Calculated properties

| compound | space group | case | theory | DOS near EF (about ±0.4 eV) [states/eV per atom] |
|---|---|---|---|---|
| Cu₂NiTe₄Zn | I-42m | - | PBEsol | 0.678 |
| Co₃Si | P6₃/mmc | substitutional Pb on the Co site, 1 of 18 replaced | r2SCAN+rVV10 | 1.061 |
| Ti5NbNi6Ag3 | Cm | close pair | LDA | 0.897 |
| BaMg2Sn2 | P4/nmm | - | HSE06 | 0.190 |